Computed values

[SCAN0] monoclinic Ba2LiAgP2 [C2/m, #12] (remark: doubtful: it includes the strain energy of another functional's geometry): mixing energy relative to BaAgP and BaLiP in the P63/mmc structure = -1.893 meV atom⁻¹